With r2SCAN, we obtain for the (101̄0) surface plane of NiAs-type nickel bismuthide (P6₃/mmc, No. 194) (3.6 Å film) (remark: doubtful: it includes the strain energy of another functional's geometry) a surface energy per unit area of 0.66 J/m². Calculations on a neutral arsenic-site vacancy (site 5 of 5) in As₅GaIn₅P (P3m1, No. 156) (36-atom cell) with LDA (remark: doubtful: the moment doesn't fit the electron count, so bands are partly filled on this k-mesh) yield a M_tot per cell of 0.625 μB and a largest on-site spin moment of 0.111 μB. Calculations on neutral nitrogen in an interstitial position in C15 Laves phase BaPd₂ (24-atom cell, Pd-rich) with revTPSS (remark: doubtful: it includes the strain energy of another functional's geometry) yield an energy of formation of 1.27 eV. Calculations on the (112̄0) surface plane of AsGaInN (P3m1, No. 156) (7.4 Å film) with PBE yield a computed direct gap E_g,dir of 0.538 eV. Calculations on the (001) surface of beta-RuP4 (P-1) (18.5 Å film) with PBE (remark: doubtful: it includes the strain energy of another functional's geometry) yield a surface energy per unit area of 1.45 J/m². Calculations on the (11-20) surface of ZnSiN2 (P3m1) (6.1 Å film) with PBEsol yield a surface energy per unit area of 1.22 J/m². With LDA, we obtain for the (100) surface plane of Br₄Cd₃F₂ (I4/mmm, No. 139) (7.9 Å film) a surface energy per unit area of 0.23 J/m². Calculations on 2H-zinc(II) sulfide with WC yield a computed energy band gap of 2.09 eV. In experiments on ZnS (P63mc), the band gap is 3.91 eV (2H, 2 K, gap at Gamma).